First-principles data

When the Cu_Mn defect in rhombohedral MnMgC2O6 (#148) (1 out of 4) is calculated with r²SCAN+rVV10 (remark: doubtful: the moment doesn't fit the electron count, so bands are partly filled on this k-mesh), the net spin moment of the cell is 15.75 μB and the largest spin moment on one atom is 4.397 μB.